Simulation summary

Compound & Space group & System & Functional & Remark & Result \\
\hline
CrSiTe3 & R-3 & - & r2SCAN + SOC & - & anisotropy constant K 0.21 MJ/m³; magnetocrystalline anisotropy (MCA) 0.19 meV per magnetic atom; μ₀H_K 2.1 T; hardness parameter κ 2.07; upper bound on (BH)_max 12 kJ/m³ \\
Ba$_{3}$Sc(CO$_{3}$)F$_{7}$ & No. 63 & substitutional Cl impurity at the O site (ClO), Wyckoff position 8g (0.1, 0.59, 0.25), chemical potential limit giving the lowest defect formation energy & r2SCAN with HSE06 band edges & further charges may be stable & E$_{f}$(q = +1, E$_{F}$ = E$_{VBM}$) -0.97 eV \\
vertical Bi$_{2}$Se$_{3}$/HfNBr heterostructure of monolayers & - & - & HSE06 with a spin-orbit shift & - & theoretical band gap E$_{g}$ of HfNBr 2.972 eV; theoretical band gap E$_{g}$ of Bi$_{2}$Se$_{3}$ 0.792 eV \\
Mg$_{2}$Al$_{2}$Se$_{5}$ & No. 164 & Mg monovacancy (VMg) & HSE06 & - & (0/-1) level relative to the valence band maximum 0.55 eV; (0/-1) level's depth below the conduction band minimum 1.59 eV \\